First-principles data

Task: estimate the HISS result for trigonal calcium manganese phosphide (CaMn2P2) [P-3m1, #164] (uniaxially strained by +0.75% along [0001]) (remark: doubtful).
Answer: E_strained − E_unstrained 0.282 meV atom⁻¹ and σ (uniaxial, tension positive) 0.678 GPa

Q: What does DFT-PBEsol give for triclinic Bi2In2S5O [P1, #1] (-2.25% biaxial strain parallel to (010))?
A: The E_strained − E_unstrained is 6.618 meV atom⁻¹ and the average in-plane stress (σxx + σyy)/2 (tensile > 0) is -2.074 GPa.

Task: estimate the PET-MAD-S 1.6 (machine-learned potential) result for trigonal ordered In0.25Al0.75P [P3m1, #156] (+4.5% shear, axes [0001] and [1-100]).
Answer: E_strained − E_unstrained 4.889 meV atom⁻¹ and shear stress τ 1.581 GPa

Q: What does PET-OMat-S (machine-learned potential) give for delafossite CuAlO2 [R-3m, #166] (uniaxially strained by +1% along [0001])?
A: The E_strained − E_unstrained is 1.560 meV atom⁻¹ and the σ (uniaxial, tension positive) is 4.852 GPa.

Q: What does r²SCAN+D4 give for tetragonal sodium copper carbide (NaCuC2) [P4/mmm, #123] (-2% biaxial strain parallel to (110))?
A: The E_strained − E_unstrained is 11.57 meV atom⁻¹ and the average in-plane stress (σxx + σyy)/2 (tensile > 0) is -5.805 GPa.

Task: estimate the CHGNet 0.3.0 (machine-learned potential) result for Rb2VCl3F [Immm] (+2.4% uniaxial strain along [001]) (remark: not the ground state).
Answer: E_strained − E_unstrained 0.899 meV atom⁻¹ and σ (uniaxial, tension positive) 0.410 GPa

Task: estimate the DFT-r2SCAN result for GaAl2N3 [Immm] (-2.4% uniaxial strain along [010]).
Answer: E_strained − E_unstrained 5.544 meV atom⁻¹ and σ (uniaxial, tension positive) -8.726 GPa

Q: What does DFT-r2SCAN give for tetragonal AlB3N4 [P-4m2, #115] (+3.6% biaxial strain parallel to (001))?
A: The E_strained − E_unstrained is 35.57 meV atom⁻¹ and the average in-plane stress (σxx + σyy)/2 (tensile > 0) is 22.12 GPa.

Q: What does DFT-PBEsol give for wolframite-type InVO4 (+0.75% biaxial strain parallel to (100))?
A: The E_strained − E_unstrained is 0.913 meV atom⁻¹ and the average in-plane stress (σxx + σyy)/2 (tensile > 0) is 1.775 GPa.

Task: estimate the PET-OMat-S (machine-learned potential) result for tetragonal cobalt gallium germanide (Co4Ga3Ge) [P4/mmm, #123] (+1% [110] uniaxial strain, lateral dimensions fixed).
Answer: E_strained − E_unstrained 0.890 meV atom⁻¹ and σ (uniaxial, tension positive) 2.325 GPa

Q: What does DFT-PBEsol give for Sr2AsI [R-3m] (+1.5% uniaxial strain along [1-100])?
A: The E_strained − E_unstrained is 1.163 meV atom⁻¹ and the σ (uniaxial, tension positive) is 0.721 GPa.

Task: estimate the r²SCAN+D3(BJ)-ATM+SOC result for tetragonal Hf3Nb5Ru4 intermetallic [I4/mmm, #139] (uniaxially strained by +2% along [001]) (remark: doubtful).
Answer: E_strained − E_unstrained 2.249 meV atom⁻¹

Q: What does MACE-MPA-0 (machine-learned potential) give for tetragonal Ba2GeO4 [I4/mmm, #139] (uniaxially strained by -1% along [001])?
A: The E_strained − E_unstrained is 0.636 meV atom⁻¹ and the σ (uniaxial, tension positive) is -1.340 GPa.

Q: What does rigid-ion Morse (force field) give for LN-type ZnSnO3 (+2.25% [0001] uniaxial strain, lateral dimensions fixed)?
A: The E_strained − E_unstrained is 5.197 meV atom⁻¹ and the σ (uniaxial, tension positive) is 6.620 GPa.

Q: What does PET-OMat-S (machine-learned potential) give for WZnAl2 [I-4m2] (+2% biaxial strain in the (001) plane)?
A: The E_strained − E_unstrained is 10.86 meV atom⁻¹ and the average in-plane stress (σxx + σyy)/2 (tensile > 0) is 5.509 GPa.

Q: What does PET-MAD-S 1.6 (machine-learned potential) give for orthorhombic magnesium lutetium aluminum oxide (MgLuAlO4) [Imma, #74] (+2% [010] uniaxial strain, lateral dimensions fixed)?
A: The E_strained − E_unstrained is 3.478 meV atom⁻¹ and the σ (uniaxial, tension positive) is 4.806 GPa.

Q: What does r²SCAN+D3(BJ) give for triclinic BaCu2GeS3Se [P1, #1] (-2% biaxial strain parallel to (100))?
A: The E_strained − E_unstrained is 3.575 meV atom⁻¹ and the average in-plane stress (σxx + σyy)/2 (tensile > 0) is -1.526 GPa.

Q: What does DFT-PBEsol give for monoclinic ordered Mg0.25Zn0.75S0.5Te0.5 [C2, #5] (+1.6% [100] uniaxial strain, lateral dimensions fixed)?
A: The E_strained − E_unstrained is 1.659 meV atom⁻¹ and the σ (uniaxial, tension positive) is 1.360 GPa.

Q: What does PET-OMat-S (machine-learned potential) give for orthorhombic bismuth copper oxide (BiCuO4) [Cmmm, #65] (+0.5% biaxial strain parallel to (001))?
A: The E_strained − E_unstrained is 0.348 meV atom⁻¹ and the average in-plane stress (σxx + σyy)/2 (tensile > 0) is 0.921 GPa.

Q: What does DFT-r2SCAN give for zinc-blende HgTe (uniaxially strained by +3% along [111])?
A: The E_strained − E_unstrained is 5.086 meV atom⁻¹ and the σ (uniaxial, tension positive) is 1.578 GPa.

Task: estimate the DFT-PBEsol result for antiperovskite Mg3NSb (+1.6% (001) biaxial strain, out-of-plane dimension fixed).
Answer: E_strained − E_unstrained 4.914 meV atom⁻¹ and average in-plane stress (σxx + σyy)/2 (tensile > 0) 2.930 GPa

Q: What does r²SCAN-L give for monoclinic cadmium tin oxide (CdSnO3) [P21/m, #11] (-2.25% [010] uniaxial strain, lateral dimensions fixed)?
A: The E_strained − E_unstrained is 5.260 meV atom⁻¹ and the σ (uniaxial, tension positive) is -4.681 GPa.

Q: What does rVV10 give for monoclinic ordered Sr0.5Ca0.5I2 [P2/m, #10] (+2% biaxial strain parallel to (100))?
A: The E_strained − E_unstrained is 3.011 meV atom⁻¹ and the average in-plane stress (σxx + σyy)/2 (tensile > 0) is 0.556 GPa.

Task: estimate the DFT-r2SCAN result for Ag2Sc2S3Se [C2] (+2% biaxial strain in the (001) plane).
Answer: E_strained − E_unstrained 2.731 meV atom⁻¹ and average in-plane stress (σxx + σyy)/2 (tensile > 0) 0.896 GPa

Task: estimate the TM result for tetragonal LaNbO4 (+1.6% (001) biaxial strain, out-of-plane dimension fixed).
Answer: E_strained − E_unstrained 5.935 meV atom⁻¹ and average in-plane stress (σxx + σyy)/2 (tensile > 0) 4.586 GPa

Task: estimate the PET-OMAD-S+D3(BJ) (machine-learned potential) result for wurtzite BP (uniaxially strained by -1.6% along [0001]).
Answer: E_strained − E_unstrained 3.768 meV atom⁻¹ and σ (uniaxial, tension positive) -6.965 GPa

Q: What does PET-OMAD-S (machine-learned potential) give for orthorhombic SrCa2Ga4 intermetallic [Immm, #71] (+1.2% biaxial strain parallel to (001))?
A: The E_strained − E_unstrained is 1.735 meV atom⁻¹ and the average in-plane stress (σxx + σyy)/2 (tensile > 0) is 0.879 GPa.

Task: estimate the PET-OMat-S (machine-learned potential) result for rhombohedral cesium sodium bismuth bromide (CsNa2BiBr6) [R3, #146] (-1.2% biaxial strain parallel to (0001)).
Answer: E_strained − E_unstrained 0.747 meV atom⁻¹ and average in-plane stress (σxx + σyy)/2 (tensile > 0) -0.273 GPa

Q: What does r²SCAN+D3(BJ) give for beta-As2Te3 [R-3m] (+1.6% biaxial strain in the (0001) plane, other dimensions held)?
A: The E_strained − E_unstrained is 5.206 meV atom⁻¹ and the average in-plane stress (σxx + σyy)/2 (tensile > 0) is 1.789 GPa.

Q: What does PET-OMat-S (machine-learned potential) give for cubic HfAuCu4 intermetallic [F-43m, #216] (+2% biaxial strain parallel to (001))?
A: The E_strained − E_unstrained is 7.796 meV atom⁻¹ and the average in-plane stress (σxx + σyy)/2 (tensile > 0) is 4.300 GPa.

Q: What does PET-OMat-S (machine-learned potential) give for chalcopyrite BeGeN2 (+0.8% biaxial strain parallel to (001))?
A: The E_strained − E_unstrained is 1.255 meV atom⁻¹ and the average in-plane stress (σxx + σyy)/2 (tensile > 0) is 2.653 GPa.

Q: What does SevenNet-l3i5 (machine-learned potential) give for cubic tin indium oxide (Sn3InO) [Pm-3m, #221] (-2% biaxial strain parallel to (001))?
A: The E_strained − E_unstrained is 2.234 meV atom⁻¹ and the average in-plane stress (σxx + σyy)/2 (tensile > 0) is -0.872 GPa.